Computed values

Ga4InAlN6 (Cmm2, orthorhombic) by rVV10 (remark: doubtful: the cell and its end members may not have kept one structure) => energy of mixing from AlGa2N3 and InGa2N3 in the Fmm2 structure 53.98 meV/atom